DFT results

cubic cesium iodide in Fm-3m by GW (G0W0 from PBE) → calculated electronic band gap 6.15 eV; vs lab value: CsI (phase not stated): band gap = 6.2 eV (Tl-activated, approximate)
rhombohedral SbFeO3 in R3m, +0.75% uniaxial deformation along [0001] by SevenNet-l3i5 (machine-learned potential) → V/N 13.7 Å³/atom